First-principles data

Bi2Mn3O9 (space group I23) / r2SCAN+U / shear modulus 65 GPa / Young modulus 165 GPa